First-principles data

PBE+D3(BJ) gives Zn5Se4Te (space group #119) (under biaxial strain of +1% in the (100) plane) a cell volume per atom of 24.3 Å^3/atom.
PBE predicts that HfTaCSi (space group #160) (under biaxial strain of +1.2% in the (0001) plane) has a cell volume per atom of 15.0 Å^3/atom.